Calculated properties

Ti3FeRu5Si3 (#44)
functional: r2SCAN
density: 8.435 g/cm³
mean distance to the nearest neighbour: 2.536 Å
lattice constant a: 4.183 Å
lattice constant b: 12.55 Å
lattice constant c: 5.919 Å
mean distance from Fe to its 8 nearest neighbours: 2.534 Å

Pd4Mg3Al (#229)
functional: r2SCAN
density: 7.183 g/cm³
mean distance to the nearest neighbour: 2.702 Å
lattice constant a: 6.240 Å
mean distance from Al to its 8 nearest neighbours: 2.702 Å
mean distance from Mg to its 8 nearest neighbours: 2.702 Å

Sc3RuGa2AlZn2 (#38)
functional: r2SCAN
density: 5.654 g/cm³
mean distance to the nearest neighbour: 2.587 Å
lattice constant a: 4.204 Å
lattice constant b: 11.34 Å
lattice constant c: 6.569 Å
mean distance from Al to its 6 nearest neighbours: 2.602 Å

YSc3Ru6Ni2 (#160)
functional: r2SCAN
density: 8.240 g/cm³
mean distance to the nearest neighbour: 2.694 Å
lattice constant a: 5.124 Å
lattice constant c: 25.19 Å
mean distance from Sc to its 16 nearest neighbours: 3.035 Å
mean distance from Y to its 16 nearest neighbours: 3.060 Å

Mg4Pt4ZnIn3 (#215)
functional: r2SCAN
density: 8.721 g/cm³
mean distance to the nearest neighbour: 2.691 Å
lattice constant a: 6.258 Å
mean distance from In to its 4 nearest neighbours: 2.730 Å
mean distance from Zn to its 4 nearest neighbours: 2.653 Å

Ba2Ca7Se3Te6 (#8)
functional: HSE06
density: 4.391 g/cm³
mean distance to the nearest neighbour: 3.086 Å
lattice constant a: 7.837 Å
lattice constant b: 13.55 Å
lattice constant c: 11.10 Å
β of the conventional cell: 90.31 °

Fe4Sb4SeS3 (#1)
functional: HSE06
density: 7.438 g/cm³
mean distance to the nearest neighbour: 2.313 Å
lattice constant a: 5.960 Å
lattice constant b: 5.994 Å
lattice constant c: 6.005 Å
mean distance from Se to its 3 nearest neighbours: 2.297 Å

Ba2SbAs3P2 (#1)
functional: HSE06
density: 5.027 g/cm³
mean distance to the nearest neighbour: 2.558 Å
lattice constant a: 5.030 Å
lattice constant b: 7.234 Å
lattice constant c: 7.292 Å
mean distance from As to its 2 nearest neighbours: 2.409 Å

AlTeBr (#2)
functional: rev-vdW-DF2
density: 4.024 g/cm³
mean distance to the nearest neighbour: 2.419 Å
mean distance from Al to its 6 nearest neighbours: 2.836 Å

Cs2HgTe2 (#72)
functional: HSE06
density: 5.094 g/cm³
mean distance to the nearest neighbour: 3.276 Å
lattice constant a: 7.965 Å
lattice constant b: 15.48 Å
lattice constant c: 7.630 Å
mean distance from Hg to its 4 nearest neighbours: 2.898 Å

AlGa3NPAs2 (#8)
functional: r2SCAN
density: 4.790 g/cm³
mean distance to the nearest neighbour: 2.144 Å
lattice constant a: 7.523 Å
lattice constant b: 7.532 Å
lattice constant c: 6.471 Å
β of the conventional cell: 125.4 °

Sr4IrPt3Si4 (#121)
functional: r2SCAN
density: 6.940 g/cm³
mean distance to the nearest neighbour: 2.685 Å
lattice constant a: 5.772 Å
lattice constant c: 17.81 Å
mean distance from Ir to its 4 nearest neighbours: 2.416 Å
mean distance from Pt to its 4 nearest neighbours: 2.454 Å

ordered Sn0.375Ge0.625Se (#8)
functional: r²SCAN+rVV10
density: 5.610 g/cm³
mean distance to the nearest neighbour: 2.589 Å
lattice constant a: 9.078 Å
lattice constant b: 7.851 Å
lattice constant c: 11.22 Å
β of the conventional cell: 90.15 °

InGa3Al2AsSb5 (#1)
functional: HSE06
density: 5.085 g/cm³
mean distance to the nearest neighbour: 2.602 Å
lattice constant a: 6.135 Å
lattice constant b: 7.513 Å
lattice constant c: 8.687 Å
mean distance from Ga to its 4 nearest neighbours: 2.640 Å

Co4NiCu2 (#12)
functional: PBEsol
density: 9.374 g/cm³
mean distance to the nearest neighbour: 2.414 Å
lattice constant a: 10.80 Å
lattice constant b: 2.464 Å
lattice constant c: 6.069 Å
β of the conventional cell: 112.4 °

Pb2Sn2Te3S (P4/mmm)
functional: r2SCAN
density: 6.944 g/cm³
mean distance to the nearest neighbour: 3.162 Å
lattice constant a: 6.351 Å
lattice constant c: 6.324 Å
mean distance from S to its 6 nearest neighbours: 3.171 Å
mean distance from Te to its 6 nearest neighbours: 3.171 Å

Hf2V2SiGe (#63)
functional: r2SCAN
density: 9.609 g/cm³
mean distance to the nearest neighbour: 2.620 Å
lattice constant a: 5.206 Å
lattice constant b: 14.27 Å
lattice constant c: 5.206 Å
mean distance from Ge to its 9 nearest neighbours: 2.663 Å

ordered GaSb0.5As0.5 (#8)
functional: r2SCAN
density: 5.424 g/cm³
mean distance to the nearest neighbour: 2.514 Å
lattice constant a: 15.48 Å
lattice constant b: 4.162 Å
lattice constant c: 7.205 Å
β of the conventional cell: 117.6 °

Hf2ZrS5Te (#1)
functional: HSE06+D3
density: 5.481 g/cm³
mean distance to the nearest neighbour: 2.570 Å
lattice constant a: 6.373 Å
lattice constant b: 6.379 Å
lattice constant c: 7.319 Å
mean distance from Hf to its 6 nearest neighbours: 2.590 Å

MgZnFe2Pd12 (#139)
functional: PBEsol
density: 10.78 g/cm³
mean distance to the nearest neighbour: 2.685 Å
lattice constant a: 5.446 Å
lattice constant c: 15.36 Å
mean distance from Mg to its 12 nearest neighbours: 2.748 Å
mean distance from Zn to its 12 nearest neighbours: 2.736 Å

RbKAgAs (#11)
functional: PBEsol
density: 4.185 g/cm³
mean distance to the nearest neighbour: 2.983 Å
lattice constant a: 6.328 Å
lattice constant b: 6.033 Å
lattice constant c: 6.599 Å
β of the conventional cell: 104.5 °

ZrTaAu8 (Cmmm)
functional: r2SCAN
density: 17.09 g/cm³
mean distance to the nearest neighbour: 2.886 Å
lattice constant a: 4.274 Å
lattice constant b: 19.66 Å
lattice constant c: 4.273 Å
mean distance from Ta to its 12 nearest neighbours: 2.932 Å

VRu3Te6 (R-3)
functional: PBEsol
density: 8.561 g/cm³
mean distance to the nearest neighbour: 2.583 Å
lattice constant a: 6.964 Å
lattice constant c: 15.51 Å
mean distance from Ru to its 6 nearest neighbours: 2.638 Å
mean distance from V to its 6 nearest neighbours: 2.658 Å

Al3GaGe4O14 (#1)
functional: r2SCAN
density: 4.316 g/cm³
mean distance to the nearest neighbour: 1.746 Å
lattice constant a: 5.284 Å
lattice constant b: 5.325 Å
lattice constant c: 9.763 Å
mean distance from Al to its 5 nearest neighbours: 1.845 Å

NiPd2Si4 (C2/m)
functional: r2SCAN
density: 6.229 g/cm³
mean distance to the nearest neighbour: 2.344 Å
lattice constant a: 11.52 Å
lattice constant b: 3.552 Å
lattice constant c: 5.025 Å
β of the conventional cell: 95.50 °

HfZr2S2Te4 (#8)
functional: r²SCAN+D3(BJ)
density: 6.056 g/cm³
mean distance to the nearest neighbour: 2.700 Å
lattice constant a: 14.79 Å
lattice constant b: 3.863 Å
lattice constant c: 9.417 Å
β of the conventional cell: 107.6 °

Mg5RhIn2 (#38)
functional: r2SCAN
density: 4.869 g/cm³
mean distance to the nearest neighbour: 2.924 Å
lattice constant a: 4.840 Å
lattice constant b: 6.113 Å
lattice constant c: 10.47 Å
mean distance from Rh to its 12 nearest neighbours: 2.992 Å

Ba4Li3AgCu4As8 (I-42m)
functional: r2SCAN
density: 6.042 g/cm³
mean distance to the nearest neighbour: 2.726 Å
lattice constant a: 6.359 Å
lattice constant c: 20.82 Å
mean distance from Ag to its 4 nearest neighbours: 2.728 Å
mean distance from Li to its 4 nearest neighbours: 2.698 Å

K2AuIBr4 (#12)
functional: HSE06
density: 4.018 g/cm³
mean distance to the nearest neighbour: 2.849 Å
lattice constant a: 10.22 Å
lattice constant b: 8.864 Å
lattice constant c: 7.875 Å
β of the conventional cell: 123.3 °

W2O3IBr3 (#8)
functional: r²SCAN+rVV10
density: 6.145 g/cm³
mean distance to the nearest neighbour: 2.189 Å
lattice constant a: 15.03 Å
lattice constant b: 7.408 Å
lattice constant c: 9.000 Å
β of the conventional cell: 122.4 °

Nb3Co2Rh (#8)
functional: r2SCAN
density: 9.512 g/cm³
mean distance to the nearest neighbour: 2.620 Å
lattice constant a: 9.462 Å
lattice constant b: 5.549 Å
lattice constant c: 7.246 Å
β of the conventional cell: 113.5 °

Ir6Fe3Ni5 (#38)
functional: PBEsol
density: 15.65 g/cm³
mean distance to the nearest neighbour: 2.506 Å
lattice constant a: 3.756 Å
lattice constant b: 3.758 Å
lattice constant c: 24.27 Å
mean distance from Ni to its 12 nearest neighbours: 2.565 Å